First-principles data

compound  space group  functional  result
MgTi2O5  Cmc21  r2SCAN meta-GGA  root-mean-square displacement of Mg along one axis at 0 K 0.050 Å; root-mean-square displacement of Ti along one axis at 0 K 0.039 Å; root-mean-square displacement of O along one axis at 0 K 0.056 Å
Mg-Ru-Sn compound MgRuSn₄  I4/mcm, no. 140  r2SCAN meta-GGA  root-mean-square displacement of Mg along one axis at 0 K 0.059 Å; root-mean-square displacement of Ru along one axis at 0 K 0.035 Å; root-mean-square displacement of Sn along one axis at 0 K 0.037 Å
Sr₄Te₃Se  P2/c, no. 13  r2SCAN+rVV10  root-mean-square displacement of Sr along one axis at 0 K 0.045 Å; root-mean-square displacement of Te along one axis at 0 K 0.040 Å; root-mean-square displacement of Se along one axis at 0 K 0.046 Å
KZn₂(BO₃)Cl₂  R32, no. 155  r2SCAN meta-GGA  root-mean-square displacement of K along one axis at 0 K 0.074 Å; root-mean-square displacement of Zn along one axis at 0 K 0.046 Å; root-mean-square displacement of B along one axis at 0 K 0.056 Å; root-mean-square displacement of O along one axis at 0 K 0.064 Å; root-mean-square displacement of Cl along one axis at 0 K 0.071 Å
calcium ruthenium phosphide CaRu₂P₂  I4/mmm, no. 139  r2SCAN meta-GGA  root-mean-square displacement of Ca along one axis at 0 K 0.051 Å; root-mean-square displacement of Ru along one axis at 0 K 0.033 Å; root-mean-square displacement of P along one axis at 0 K 0.045 Å
hafnium titanium palladium antimonide HfTi₂Pd₄Sb₄  I-42m, no. 121  r2SCAN meta-GGA  root-mean-square displacement of Hf along one axis at 0 K 0.030 Å; root-mean-square displacement of Ti along one axis at 0 K 0.043 Å; root-mean-square displacement of Pd along one axis at 0 K 0.036 Å; root-mean-square displacement of Sb along one axis at 0 K 0.035 Å
copper gallium aluminum selenide Cu₂GaAlSe₄  I-4, no. 82  r2SCAN meta-GGA  root-mean-square displacement of Cu along one axis at 0 K 0.053 Å; root-mean-square displacement of Ga along one axis at 0 K 0.044 Å; root-mean-square displacement of Al along one axis at 0 K 0.052 Å; root-mean-square displacement of Se along one axis at 0 K 0.042 Å
calcium ruthenium germanide CaRu₂Ge₂  I4/mmm, no. 139  r2SCAN meta-GGA  root-mean-square displacement of Ca along one axis at 0 K 0.054 Å; root-mean-square displacement of Ru along one axis at 0 K 0.034 Å; root-mean-square displacement of Ge along one axis at 0 K 0.038 Å
YCu₆O₈Br  Fm-3m, no. 225  r2SCAN meta-GGA  root-mean-square displacement of Y along one axis at 0 K 0.034 Å; root-mean-square displacement of Cu along one axis at 0 K 0.039 Å; root-mean-square displacement of Br along one axis at 0 K 0.056 Å; root-mean-square displacement of O along one axis at 0 K 0.052 Å
hexagonal Ga₂S₃  P6₁, no. 169  r2SCAN meta-GGA  root-mean-square displacement of Ga along one axis at 0 K 0.044 Å; root-mean-square displacement of S along one axis at 0 K 0.053 Å
Mg₅Si₂O₈F₂  P2₁/c, no. 14  r2SCAN meta-GGA  root-mean-square displacement of Mg along one axis at 0 K 0.050 Å; root-mean-square displacement of Si along one axis at 0 K 0.040 Å; root-mean-square displacement of O along one axis at 0 K 0.052 Å; root-mean-square displacement of F along one axis at 0 K 0.059 Å
copper indium aluminum selenide Cu₂InAlSe₄  I-42m, no. 121  r2SCAN meta-GGA  root-mean-square displacement of Cu along one axis at 0 K 0.055 Å; root-mean-square displacement of In along one axis at 0 K 0.042 Å; root-mean-square displacement of Al along one axis at 0 K 0.052 Å; root-mean-square displacement of Se along one axis at 0 K 0.043 Å
Ca5TaN5  Pbcm  r2SCAN meta-GGA  root-mean-square displacement of Ca along one axis at 0 K 0.047 Å; root-mean-square displacement of Ta along one axis at 0 K 0.028 Å; root-mean-square displacement of N along one axis at 0 K 0.060 Å
LiSrSbS₃  P2₁/c, no. 14  r2SCAN meta-GGA  root-mean-square displacement of Li along one axis at 0 K 0.105 Å; root-mean-square displacement of Sr along one axis at 0 K 0.046 Å; root-mean-square displacement of Sb along one axis at 0 K 0.042 Å; root-mean-square displacement of S along one axis at 0 K 0.058 Å
yttrium iron tungsten oxide YFeW₂O₈  P-1, no. 2  r2SCAN+U  root-mean-square displacement of Y along one axis at 0 K 0.036 Å; root-mean-square displacement of Fe along one axis at 0 K 0.048 Å; root-mean-square displacement of W along one axis at 0 K 0.028 Å; root-mean-square displacement of O along one axis at 0 K 0.056 Å
magnesium mercury tin arsenide MgHgSn₂As₄  I-4, no. 82  r2SCAN+rVV10  root-mean-square displacement of Mg along one axis at 0 K 0.062 Å; root-mean-square displacement of Hg along one axis at 0 K 0.045 Å; root-mean-square displacement of Sn along one axis at 0 K 0.040 Å; root-mean-square displacement of As along one axis at 0 K 0.044 Å
tetragonal LiInO₂  -  r2SCAN meta-GGA  root-mean-square displacement of Li along one axis at 0 K 0.104 Å; root-mean-square displacement of In along one axis at 0 K 0.033 Å; root-mean-square displacement of O along one axis at 0 K 0.059 Å
AgIn2AsSe2  I-4m2  r2SCAN+rVV10  root-mean-square displacement of Ag along one axis at 0 K 0.059 Å; root-mean-square displacement of In along one axis at 0 K 0.043 Å; root-mean-square displacement of As along one axis at 0 K 0.044 Å; root-mean-square displacement of Se along one axis at 0 K 0.048 Å
stannite CuZn₂InS₄  -  r2SCAN meta-GGA  root-mean-square displacement of Cu along one axis at 0 K 0.053 Å; root-mean-square displacement of Zn along one axis at 0 K 0.048 Å; root-mean-square displacement of In along one axis at 0 K 0.040 Å; root-mean-square displacement of S along one axis at 0 K 0.050 Å
1T-Li₂MnO₂  -  r2SCAN+U  root-mean-square displacement of Li along one axis at 0 K 0.075 Å; root-mean-square displacement of Mn along one axis at 0 K 0.045 Å; root-mean-square displacement of O along one axis at 0 K 0.057 Å
dashkovaite (C₂H₆MgO₆)  -  r2SCAN+rVV10  root-mean-square displacement of Mg along one axis at 0 K 0.056 Å; root-mean-square displacement of H along one axis at 0 K 0.143 Å; root-mean-square displacement of C along one axis at 0 K 0.067 Å; root-mean-square displacement of O along one axis at 0 K 0.072 Å
SrLaAgS3  P21/m  r2SCAN+rVV10  root-mean-square displacement of Ag along one axis at 0 K 0.049 Å; root-mean-square displacement of Sr along one axis at 0 K 0.044 Å; root-mean-square displacement of La along one axis at 0 K 0.036 Å; root-mean-square displacement of S along one axis at 0 K 0.053 Å
copper gallium chromium oxide Cu₂GaCrO₄  P-3m1, no. 164  r2SCAN+U  root-mean-square displacement of Cu along one axis at 0 K 0.047 Å; root-mean-square displacement of Ga along one axis at 0 K 0.036 Å; root-mean-square displacement of Cr along one axis at 0 K 0.036 Å; root-mean-square displacement of O along one axis at 0 K 0.050 Å
calcium magnesium bismuth arsenide CaMg₂BiAs  P3m1, no. 156  r2SCAN+rVV10  root-mean-square displacement of Ca along one axis at 0 K 0.056 Å; root-mean-square displacement of Mg along one axis at 0 K 0.060 Å; root-mean-square displacement of Bi along one axis at 0 K 0.035 Å; root-mean-square displacement of As along one axis at 0 K 0.044 Å
hR24-WB₃  -  r2SCAN meta-GGA  root-mean-square displacement of W along one axis at 0 K 0.024 Å; root-mean-square displacement of B along one axis at 0 K 0.050 Å
CaCrO(AsO₄)  C2/c, no. 15  r2SCAN+U  root-mean-square displacement of Ca along one axis at 0 K 0.051 Å; root-mean-square displacement of Cr along one axis at 0 K 0.037 Å; root-mean-square displacement of As along one axis at 0 K 0.034 Å; root-mean-square displacement of O along one axis at 0 K 0.056 Å
CuSbS₃  R-3, no. 148  r2SCAN+rVV10  root-mean-square displacement of Cu along one axis at 0 K 0.050 Å; root-mean-square displacement of Sb along one axis at 0 K 0.037 Å; root-mean-square displacement of S along one axis at 0 K 0.051 Å
magnesium mercury telluride MgHg₃Te₄  I-42m, no. 121  r2SCAN+rVV10  root-mean-square displacement of Mg along one axis at 0 K 0.065 Å; root-mean-square displacement of Hg along one axis at 0 K 0.050 Å; root-mean-square displacement of Te along one axis at 0 K 0.044 Å
sodium niobium oxide Na₃NbO₄  C2/m, no. 12  r2SCAN meta-GGA  root-mean-square displacement of Na along one axis at 0 K 0.064 Å; root-mean-square displacement of Nb along one axis at 0 K 0.034 Å; root-mean-square displacement of O along one axis at 0 K 0.056 Å
barium nickel sulfide BaNi₂S₄  P2₁/m, no. 11  r2SCAN meta-GGA  root-mean-square displacement of Ba along one axis at 0 K 0.041 Å; root-mean-square displacement of Ni along one axis at 0 K 0.043 Å; root-mean-square displacement of S along one axis at 0 K 0.050 Å
terbium rhodium oxide TbRhO₃  Pnma, no. 62  r2SCAN meta-GGA  root-mean-square displacement of Tb along one axis at 0 K 0.031 Å; root-mean-square displacement of Rh along one axis at 0 K 0.029 Å; root-mean-square displacement of O along one axis at 0 K 0.054 Å
BaSrMgSbP  Cmc2₁, no. 36  r2SCAN+rVV10  root-mean-square displacement of Ba along one axis at 0 K 0.042 Å; root-mean-square displacement of Sr along one axis at 0 K 0.044 Å; root-mean-square displacement of Mg along one axis at 0 K 0.060 Å; root-mean-square displacement of Sb along one axis at 0 K 0.039 Å; root-mean-square displacement of P along one axis at 0 K 0.055 Å